First-principles data

| Formula | Symmetry | System | Functional | Remark | Result |
|---|---|---|---|---|---|
| an extra Ga atom in fluorosilicate glass (SiOF) with 7% F | - | charge +1, mean over cells | r2SCAN | the glass is a bond-switching model | Q_Bader(Ga) at the initial minimum of the migration path 0.91 e; total magnetic moment in the initial state of migration 0 μ_B; shortest interatomic distance to Ga in the initial state of migration 2.54 Å; E_strain(IS) of the amorphous host, migration 0.28 eV |
| cubic BAs | - | Sn substitutional on As | r2SCAN | - | unpaired electron count at charge 0 1; unpaired electron count at charge -1 0.0; on-site magnetic moment of Sn in the 0 charge state, integrated over the PAW sphere 0.09 μ_B |
| formation of MoN* and F* from MoNF* on the Mo/N-terminated β-Mo2N(001) slab | - | - | harmonic transition-state theory on rev-vdW-DF2 | this method missed its lab check on barriers | base-10 logarithm of the forward reaction rate constant in s⁻¹ at 200 °C 0.2; base-10 logarithm of the forward reaction rate constant in s⁻¹ at 300 °C 2.4; base-10 logarithm of the forward reaction rate constant in s⁻¹ at 400 °C 4.0; log10 of the reverse rate coefficient in s⁻¹ per surface site at 300 °C, for unit coverages of the reacting species 8.8 |
| CF3CHCCF3⁺ + H + 2e⁻ channel in electron ionization of gas-phase CF3CH=CHCF3 | - | parent molecule: (E)-1,1,1,4,4,4-hexafluoro-2-butene | ωB97M-V//ωB97X-D3(BJ) | - | thermodynamic threshold (T = 0 K) 14.58 eV |
| gas-phase reaction Rh(thd)(cod) → Rh(thd) + cod | - | cod: 1,5-cyclooctadiene, thd: 2,2,6,6-tetramethyl-3,5-heptanedionato | PBE0-D3(BJ) | not checked against measurements; the functionals disagree widely; a ground state's spin is unsure | bond dissociation enthalpy, ΔH_298 373.2 kJ/mol; reaction entropy at 298 K and 1 bar 216 J/(mol K) |
| monoclinic ZrO2 | P2_1/c | Cl substitutional on O neighboring a Zr vacancy, lowest-energy configuration for each charge state | r2SCAN | not checked against measurements | lowest principal elastic dipole moment at charge -3 and E_F = E_v (positive sign: defect expands the lattice) 5.1 eV; intermediate principal component of the defect elastic dipole in charge state -3, Fermi energy at the valence-band maximum, positive for a defect that expands the host 8.6 eV; largest principal elastic dipole component, q = -3, Fermi level referenced to and set at the VBM (positive sign for lattice dilation) 19.6 eV |
| SiI2* → SiI* + I* on Co/Si-terminated CoSi(100) | - | - | harmonic transition-state theory on RPBE//rev-vdW-DF2 | - | base-10 logarithm of the forward reaction rate constant in s⁻¹ at 200 °C 10.7; base-10 logarithm of the forward reaction rate constant in s⁻¹ at 300 °C 11.0; base-10 logarithm of the forward reaction rate constant in s⁻¹ at 400 °C 11.2; log10 of the reverse rate coefficient in s⁻¹ per surface site at 300 °C, for unit coverages of the reacting species 10.5; log10 γ at 300 °C, γ = reaction probability per gas-surface collision 0.0 |
| the aqueous cleavage of the Al-N bond of [Al(OH)3-NH2]⁻ (a cluster model of AlN in an alkali) by H3PO4 | - | 3 further explicit waters, etchant at 1 mol/L, a path on which the metal first binds the new group | LC-ωPBE-D3(BJ)/SMD//B3LYP-D4 | this method missed its lab check; the metal has fewer neighbors than in many solids, so may react far more easily than its film; the metal may hold too few waters; ωB97M-V's barriers on metals are below measured ones | largest free energy barrier at 25 °C measured from the reactants or any preceding minimum 25.3 kJ/mol; lg(k/s⁻¹) per bond from Eyring theory at 25 °C and c(etchant) = 1 mol/L 8.4 |
| C5H5 adsorbate layer on RhAl(110) terminated by both Al and Rh | - | surface cell area 1.77 nm² | r²SCAN+rVV10//rev-vdW-DF2 | not checked against measurements; a forced packing, past saturation | average formation energy per adsorbate at a coverage of 4.5 nm⁻², relative to gas-phase CH4 and H2 6.32 eV |
| (2×1)-reconstructed Si(100) surface with each dimer atom capped by one H | - | C atom (in C2H6Ga; bonded to 3 H and Ga; one of 2 alike) of the adsorbed product of the step Si-H* + GaMe3 → Si-GaMe2* + CH4, surface coverage 0.85 nm⁻² | HSE06 ΔSCF on r²SCAN+rVV10 geometries | its lab check passed, but had no case like this; the product may have lower forms | C 1s binding energy (referenced to the vacuum level of the adsorbate-free surface, calibrated to one measured line) 288.59 eV |
| α-cristobalite SiO2(101) with 4.9 single silanols per nm² | - | reaction O-SiMe2(NMe2)* + OH → O-SiMe2(OH)* + NMe2 (ligand's substitution by a radical; following O-H* + SiMe2(NMe2)2 → O-SiMe2(NMe2)* + HNMe2; the grafted Si is bonded to one O of the surface), 1.63 nm² cell | r²SCAN+rVV10 | - | length of the newly formed Si-O bond in the product 1.66 Å |
| amorphous ZrO2 with one added Cu atom | - | cell average, taking the minimum-energy configuration from each cell | DD-PBE0 on r²SCAN geometries | not checked against measurements; a learned potential made the glass | trap level E_t − E_v (2+/+) 2.72 eV |